## ordered In0.25Al0.75As0.75Sb0.25(11-20) surface [R3m], 8.4 Å thick film
SCAN+rVV10 results
remark: doubtful: it includes the strain energy of another functional's geometry
surface energy: 0.74 J m⁻²

## TaTlSe3(001) surface [Pnma], 14.7 Å thick film
HISS results
remark: doubtful: it includes the strain energy of another functional's geometry
surface energy: 0.09 J m⁻²

## CaIrSn [P-62m], (10-10) surface, 6.2 Å film
r2SCAN+SOC results
surface energy: 1.14 J m⁻²

## Pd2RhFe3(100) surface [Cmmm], 7.5 Å thick film
MS1 results
remark: doubtful: it includes the strain energy of another functional's geometry
surface energy: 2.02 J m⁻²

## AgPdO2(100) surface [C2/m], 11.5 Å thick film
HSE06 results
surface energy: 0.93 J m⁻²

## InPdPtCa(110) surface [F-43m], 9.4 Å thick film
r2SCAN results
surface energy: 0.60 J m⁻²

## CoSrO6At(11-20) surface [P312], 5.2 Å thick film
HSE06 results
surface energy: 0.86 J m⁻²

## Zn2OS [I-42d], (110) surface, 8.7 Å film
HSE06 results
surface energy: 0.61 J m⁻²

## Mn2CuAs2O8 [P-1], (001) surface, 6.2 Å film
HSE12 results
remark: doubtful: it includes the strain energy of another functional's geometry
surface energy: 0.33 J m⁻²

## Al3TiN4(100) surface [I4/mmm], 6.2 Å thick film
optB88-vdW results
remark: doubtful: it includes the strain energy of another functional's geometry
surface energy: 1.55 J m⁻²

## MgCa2O3(11-20) surface [P-3m1], 6.5 Å thick film
rigid-ion Morse (force field) results
surface energy: 1.39 J m⁻²

## YLaO2(11-20) surface [R-3m], 13.4 Å thick film
MACE-MPA-0 (machine-learned potential) results
surface energy: 0.70 J m⁻²

## NiRh2Cs2S4(110) surface [Fmmm], 5.1 Å thick film
HSE06 results
remark: doubtful: it includes the strain energy of another functional's geometry
surface energy: 0.69 J m⁻²

## Al4RhLa2Ge2(100) surface [I4/mmm], 8.5 Å thick film
PBEsol results
surface energy: 1.31 J m⁻²

## CrTi2(101) surface [I4/mmm], 14.5 Å thick film
r2SCAN+rVV10 results
surface energy: 2.73 J m⁻²

## NaAuC2 [P4/mmm], (110) surface, 7.9 Å film
LDA results
surface energy: 0.25 J m⁻²

## MoAl4 [I4/m], (100) surface, 16.4 Å film
HISS results
remark: doubtful: it includes the strain energy of another functional's geometry
surface energy: 2.00 J m⁻²

## Mn3Fe4 [C2/m], (100) surface, 8.0 Å film
TM results
remark: doubtful: it includes the strain energy of another functional's geometry
surface energy: 3.50 J m⁻²

## AlAg5(010) surface [Cmmm], 6.0 Å thick film
SOGGA results
surface energy: 1.25 J m⁻²

## BaMg2Au [Cmcm], (001) surface, 4.2 Å film
PBEsol results
surface energy: 0.74 J m⁻²

## Nb2LaO6(110) surface [C2/m], 11.0 Å thick film
r2SCAN results
remark: doubtful: the reference from which the result counts may be unsound
surface energy: 0.75 J m⁻²

## PtSr2H6(110) surface [Cmce], 7.7 Å thick film
WC results
remark: doubtful: it includes the strain energy of another functional's geometry
surface energy: 0.66 J m⁻²

## ordered CdS0.4Se0.6(100) surface [C2], 9.5 Å thick film
HSE06 results
surface energy: 0.68 J m⁻²

## magnesium tin nitride(110) surface [I-42d], 8.5 Å thick film
MS1 results
remark: doubtful: it includes the strain energy of another functional's geometry
surface energy: 1.71 J m⁻²